{"compound": "magnesium zinc sulfide Mg₃ZnS₄", "space_group": "Pmn2₁", "system": "(120) face", "method": "r2SCAN", "surface energy [J m-2]": 0.58}
{"compound": "Ho5TeS4", "space_group": "R-3m", "method": "r2SCAN+rVV10", "remark": "4f moments left out", "magnetization M [μB per atom]": 0.00}
{"compound": "Ag2HgSnSe2S2", "space_group": "C2", "method": "r2SCAN+rVV10", "volumetric mass density [g/cm3]": 6.07, "signed distance to the hull of all other phases (positive above) [meV/atom]": 25, "cohesive energy [eV per atom]": 3.02}
{"compound": "yttrium iridium germanide Y₅Ir₄Ge₁₀", "space_group": "P4/mbm", "method": "r2SCAN", "magnetization M [μB per atom]": 0.00}
{"compound": "BiCu7O12", "space_group": "Im-3", "method": "PBEsol+U, on the structure from r2SCAN+U, of the electrons alone, at long wavelengths", "optical refractive index": 6.524, "n_max − n_min": 0.000}
{"compound": "Lu2ZrO5", "space_group": "Cmcm", "method": "r2SCAN", "largest principal value of the lattice thermal conductivity tensor at room temperature calculated with the r²SCAN functional [W/(m K)]": 13.74}
{"compound": "SnCdCuAgSe₄", "space_group": "I4̄", "method": "HSE06", "calculated direct gap Eg^dir [eV]": 0.74}
{"compound": "As4O6", "space_group": "Fd-3m", "method": "a calculation of effective masses (r2SCAN on HSE06's structure, without spin-orbit coupling)", "electron density-of-states effective mass [mₑ]": 3.65, "valence-band DOS effective mass [mₑ]": 28.20, "average hole effective mass [mₑ]": 14.46, "smallest splitting between the lowest and next conduction bands near the conduction band minimum [eV]": 0.00, "smallest principal value of the conduction-band effective mass tensor [mₑ]": 1.98, "effective electron mass mn* in the direction of largest mass [mₑ]": 1.98}
{"compound": "intermetallic Ti₂Tc₃", "space_group": "I4/mmm", "method": "r2SCAN", "formation energy per atom [eV per atom]": -0.51}
{"compound": "BaSrCeBiO6", "space_group": "P-1", "method": "HSE06", "calculated VBM–CBM gap [eV]": 1.23}
{"compound": "Mg₃V₂O₈ (magnesium orthovanadate)", "space_group": "Cmce", "method": "r2SCAN0", "cell volume per atom [Å³/atom]": 10.8}
{"compound": "intermetallic MnOs₃(101̄1) surface", "space_group": "P6₃/mmc", "method": "r2SCAN", "surface energy [J m-2]": 3.18}
{"compound": "intermetallic Sc₃Ni₂Zn₃", "space_group": "Cmcm", "method": "r2SCAN", "compression modulus [GPa]": 100}
{"compound": "sodium lead sulfide Na₂Pb₃S₄", "space_group": "C2/m", "method": "r2SCAN+rVV10", "cell volume per atom [Å³/atom]": 27.1}
{"compound": "Sn₃(PO₄)₂ (stannous orthophosphate)", "space_group": "P2₁/c", "method": "r2SCAN", "phonon mean free path at 50% cumulative lattice thermal conductivity at room temperature (BTE, r2SCAN) [nm]": 8.9, "four-phonon scattering fraction for heat-carrying modes at room temperature from the Boltzmann transport equation with r2SCAN [%]": 25.4}
{"compound": "Hg3Te2Br2", "space_group": "I213", "method": "r2SCAN+rVV10", "formation energy per atom [eV per atom]": -0.41}
{"compound": "Y₃Se₂S₂", "space_group": "C2/m", "method": "r2SCAN", "cell volume per atom [Å³/atom]": 26.1}
{"compound": "intermetallic Cs₃AuSn₄", "space_group": "Pmmn", "method": "r2SCAN", "cell volume per atom [Å³/atom]": 43.9}
{"compound": "Ca3In2O6", "space_group": "Pbam", "method": "r2SCAN", "calculated VBM–CBM gap [eV]": 2.39}
{"compound": "Ga5Ge", "space_group": "Cmmm", "method": "r2SCAN", "formation energy per atom [eV per atom]": 0.20}
{"compound": "Cu₃SI₂", "space_group": "Imm2", "method": "r2SCAN", "formation energy per atom [eV per atom]": -0.23}
{"compound": "mercury beryllium telluride Hg₂BeTe₃", "space_group": "Imm2", "method": "r2SCAN", "maximum electromechanical coupling coefficient k_t² [%]": 0.1, "piezoelectric charge coefficient d33 along the direction of its maximum [pC/N]": 3.0, "e33,max [C/m2]": 0.14, "largest thin-film transverse piezoelectric coefficient e31,f [C/m2]": 0.20, "maximum piezoelectric voltage constant g33 [mV m/N]": 19.5, "maximum piezoelectric energy-harvesting FOM (e31,f)²/(ε_0ε_r) [GPa]": 0.3}
{"compound": "intermetallic HoNiCu₄", "space_group": "Cmmm", "method": "r2SCAN", "formation energy per atom [eV per atom]": -0.23}
{"compound": "gallium aluminum arsenide Ga₇AlAs₈", "space_group": "F4̄3m", "method": "r2SCAN+rVV10", "cell volume per atom [Å³/atom]": 22.5}
{"compound": "LuScO3", "space_group": "P63cm", "method": "r2SCAN", "cell volume per atom [Å³/atom]": 13.0}
{"compound": "strontium praseodymium cobalt oxide SrPrCoO₄", "space_group": "I4mm", "method": "r2SCAN", "cell volume per atom [Å³/atom]": 12.5}
{"compound": "Sb₈S₃", "space_group": "R3̄m", "method": "optB86b-vdW", "magnetization M [μB per atom]": 0.00}
{"compound": "In₃AsP₂", "space_group": "Cc", "method": "HSE06", "m*_DOS,h (HSE06) [mₑ]": 0.66, "Nv*K* for holes (HSE06)": 1.5, "hole mass mh along the lowest-mass direction with the HSE06 hybrid functional [mₑ]": 0.44, "HSE06-calculated hole mass mh along the highest-mass direction [mₑ]": 0.53, "HSE06 minimum direct VB1–VB2 splitting near the VBM [eV]": 0.01, "assured HSE06 complexity factor for holes": 1.5}
{"compound": "erbium ruthenium silicide Er₂Ru₃Si₅", "space_group": "Ibam", "method": "r2SCAN", "cell volume per atom [Å³/atom]": 16.0}
{"compound": "intermetallic Pt₃SnBi₂", "space_group": "Cmcm", "method": "r2SCAN", "compression modulus [GPa]": 123}
{"compound": "Ni₂CuTeO₆", "space_group": "P1", "method": "HSE06", "phonon mean free path at 50% cumulative lattice thermal conductivity at room temperature (BTE, HSE06) [nm]": 45.6, "four-phonon scattering fraction for heat-carrying phonons at room temperature (BTE, HSE06) [%]": 6.7}
{"compound": "Sb₂Si₃O₉", "space_group": "P6₃/m", "method": "HSE06+D3", "cell volume per atom [Å³/atom]": 13.3}